DFT results

Within rev-vdW-DF2, CH<sub>3</sub>N(C)CH<sub>2</sub>CN(CH<sub>3</sub>)CH<sub>3</sub> on the (111) surface of nickel is found to have a minimum bond length from adsorbed-species carbon to surface nickel of 1.86 angstrom, a minimum bond length from adsorbed-species nitrogen to surface nickel of 2.01 angstrom, a r<sub>max</sub>(C–N), adsorbate-internal bonds of 1.48 angstrom and a r(C–C) within the adsorbate of 1.54 angstrom.
phenol adsorbed on bare NiSi(010), in the setting Pnma, whose b is the shortest axis (coverage 0.89 per nm², intact) was studied in r2SCAN+rVV10 (remark: the thin slab distorts; the surface is metastable, as it has a lower form), where its min. d(C–Ni), adsorbate C to surface Ni equals 2.13 angstrom, its min. d(C–Si), adsorbate C to surface Si equals 1.97 angstrom, its largest Δr(C–C) upon adsorption equals 0.139 angstrom, its largest-magnitude change in C-O bond length on adsorption (signed) equals -0.033 angstrom and its largest-magnitude change in O-H bond length on adsorption (signed) equals 0.011 angstrom.
Within rev-vdW-DF2, CH<sub>2</sub>C(CH)NC(CH<sub>3</sub>)NC(CH<sub>2</sub>)CH<sub>2</sub> adsorption on Ni-terminated δ-Ni<sub>2</sub>Si(100), axes ordered b < a < c is found to have a minimum bond length from adsorbed-species carbon to surface nickel of 1.90 angstrom, a minimum bond length from adsorbed-species nitrogen to surface silicon of 1.84 angstrom, a minimum bond length from adsorbed-species nitrogen to surface nickel of 1.93 angstrom, a largest C-C bond length inside the adsorbate of 1.50 angstrom and a r<sub>max</sub>(C–N), adsorbate-internal bonds of 1.44 angstrom.
Within rev-vdW-DF2, Cp adsorbed on Al/Ni-terminated NiAl(110) precovered with 0.6 Ni(Cp) per nm² (1.64 nm² cell) is found to have a minimum bond length from adsorbed-species carbon to surface nickel of 2.15 angstrom, a minimum bond length from adsorbed-species carbon to surface aluminum of 2.13 angstrom and a largest C-C bond length inside the adsorbate of 1.48 angstrom.